First-principles data

r2SCAN+rVV10 gives the reaction O-AlBr2* + H → O-AlBr* + HBr (ligand's removal by a hydrogen atom; following O-H* + AlBr3 → O-AlBr2* + HBr; the grafted Al is bonded to one O and one OH of the surface) on α-cristobalite SiO$_{2}$(101) with a single-silanol density of 4.9 nm⁻² (1.63 nm² supercell) a saddle-point distance R(H···Br) of the bond formed in the reaction of 1.53 Å and a TS bond length of the scissile Al-Br bond of 2.91 Å.